First-principles data

r2SCAN+U predicts that VCrBr4 (space group No. 15) has a calculated band gap of 1.3 eV.